Calculated properties

DFT (LDA) run on FeTaO4 [C2/m] (remark: doubtful: it includes the strain energy of another functional's geometry) finished: energy relative to the P21/c structure = -9.87 meV/atom
rev-vdW-DF2 run on trigonal Se [P3121] finished: energy relative to the P21/c structure = -64.22 meV/atom
SevenNet-l3i5 (machine-learned potential) run on NaSb [P6_3/mmc], input structure: wurtzite (B4) finished: energy relative to the P21/c structure = 641.0 meV/atom
PET-OMat-S (machine-learned potential) run on WO3 [P4/nmm] (remark: doubtful) finished: energy relative to the P21/c structure = -0.50 meV/atom
LAK run on 1T-ZrSe2 [P-3m1] (remark: doubtful: it includes the strain energy of another functional's geometry) finished: energy relative to the P21/c structure = -136.4 meV/atom
DFT-r2SCAN run on Na3YCl6 [R-3] finished: energy relative to the P21/c structure = 2.95 meV/atom
DFT-PBE run on anatase HfO2 [I41/amd] finished: energy relative to the P21/c structure = 1.02 meV/atom
PBE+D3 run on Ag2Te [I4/mmm] (remark: doubtful: it includes the strain energy of another functional's geometry) finished: energy relative to the P21/c structure = 73.64 meV/atom
PET-OMat-S (machine-learned potential) run on TiVO4 [Imm2] finished: energy relative to the P21/c structure = 5.45 meV/atom
LAK run on fluorite TiO2 [Fm-3m] (remark: doubtful: it includes the strain energy of another functional's geometry) finished: energy relative to the P21/c structure = 228.4 meV/atom
rSCAN run on NbNO [C2/m] (remark: doubtful: it includes the strain energy of another functional's geometry) finished: energy relative to the P21/c structure = 56.15 meV/atom
SevenNet-l3i5 (machine-learned potential) run on cubic ZrO2 [Fm-3m] finished: energy relative to the P21/c structure = 69.89 meV/atom